Simulation summary

Calculations on Mn6C2O (space group Cmmm) with HSE12 (remark: doubtful: it includes the strain energy of another functional's geometry) yield a total energy with respect to the P42/mnm-ordered phase of -73.11 meV per atom.